Calculated properties

| Compound | System | Functional | Remark | Effective U of the defect [eV] |
|---|---|---|---|---|
| self-trapped-hole peroxide state (q = +2) in a-In-Ga-Zn-O with In:Ga:Zn = 10:1:1 | within a few Å of a VBM O site, initial bond lengths: O–Zn 1.99 Å, O–In 2.00 and 2.05 Å | HISS | a learned potential made the glass; not checked against measurements, and a related check on crystals missed; a single hole may be bound too weakly; one site in one model; includes a lasting rearrangement of the glass; a lower form of another sort isn't counted | -0.84 |